Calculated properties

DD-RSH-CAM with spin-orbit coupling predicts that tetragonal KInTe2 (I4/mcm) has a calculated smallest vertical gap relative to the band gap E_g, both from DD-RSH-CAM of 0.37 eV.
DD-RSH-CAM with spin-orbit coupling predicts that orthorhombic LiZnCl3 (Cmc21) has a calculated smallest vertical gap relative to the band gap E_g, both from DD-RSH-CAM of 0.00 eV.
DD-RSH-CAM gives cubic Mg6TiO8 (Fm-3m) a calculated smallest vertical gap relative to the band gap E_g, both from DD-RSH-CAM of 0.01 eV.
DD-RSH-CAM with spin-orbit coupling predicts that orthorhombic Cu2ZnSiS4 (Pmn21) has a calculated smallest vertical gap relative to the band gap E_g, both from DD-RSH-CAM of 0.00 eV.
DD-RSH-CAM with spin-orbit coupling gives brownmillerite Sr2ScGaO5 a calculated smallest vertical gap relative to the band gap E_g, both from DD-RSH-CAM of 0.00 eV.
DD-RSH-CAM with spin-orbit coupling gives Ag2GeS3 (Cmc21) a calculated smallest vertical gap relative to the band gap E_g, both from DD-RSH-CAM of 0.17 eV.
DD-RSH-CAM predicts that Ca(OH)2 (P21/c) has a calculated smallest vertical gap relative to the band gap E_g, both from DD-RSH-CAM of 0.00 eV.
DD-RSH-CAM with spin-orbit coupling predicts that cubic PbCd6O8 (Fm-3m) has a calculated smallest vertical gap relative to the band gap E_g, both from DD-RSH-CAM of 0.00 eV.